Within r2SCAN molecular dynamics, a recoiling N atom in BN in F-43m (bonded to 4 B, 184-atom cell at 0 K, kicked along [0.17 -1 0.01], 48° from pointing at a bonded neighbour, on a line that passes 0.6 Å from the N atom 3.6 Å ahead) (remark: not checked against measurements; from the kinematics of one head-on collision with a free atom) is found to have an E_min of Xe ions to transfer E_d (any surviving defect) of 81.5 eV and a minimum incident electron energy to transfer the threshold displacement energy (any surviving defect) of 157 keV.